With r2SCAN, we obtain for Ru in dilute solid solution in vanadium hemicarbide (V₂C) (space group P3̄m1, #164) a heat of solution of ruthenium on the vanadium sublattice of 0.70 eV, a V-site substitutional solution enthalpy of Ru at solute saturation of 1.26 eV, a relaxation volume of Ru on the V site of 0.6 Å³ and a binding energy E_bind of the Ru–vacancy pair (Ru on the V sublattice) of 0.82 eV.